Task: estimate the r2SCAN result for orthorhombic Br3ClI2Rb2W (Fmm2) (-0.5% uniaxial deformation along [100]).
Answer: DOS near E_F (about ±0.2 eV) 1.172 states/eV per atom

Q: What does v2-sregTM give for monoclinic Hg5La2Zn3 (C2)?
A: The DOS near E_F (about ±0.2 eV) is 0.513 states/eV per atom.

Task: estimate the r2SCAN result for rhombohedral B3Cr (R-3m) (keeping the VB3 lattice).
Answer: DOS near E_F (about ±0.2 eV) 0.362 states/eV per atom

Q: What does LDA give for trigonal Hf2NbSe2Te4 (P3m1)?
A: The DOS near E_F (about ±0.2 eV) is 0.404 states/eV per atom.

Task: estimate the r2SCAN+rVV10 result for tetragonal BaNiO5PdY (P4mm).
Answer: DOS near E_F (about ±0.2 eV) 0.284 states/eV per atom

Q: What does HSE06 give for hexagonal CoSn8 (P-62m) (remark: doubtful)?
A: The DOS near E_F (about ±0.2 eV) is 0.423 states/eV per atom.

Task: estimate the HSE06 result for cubic AlFeOsTi (F-43m) ((001)-plane biaxial strain: +1.2%).
Answer: DOS near E_F (about ±0.2 eV) 0.351 states/eV per atom, spin polarization ratio near the Fermi energy 6.70 % and highest spin moment of any atom 3.093 μ_B

Task: estimate the r2SCAN result for tetragonal AsCu5Mn (P4/mmm) (pressurized to 20 GPa).
Answer: DOS near E_F (about ±0.2 eV) 0.439 states/eV per atom, spin polarization ratio near the Fermi energy -21.35 % and highest spin moment of any atom 3.874 μ_B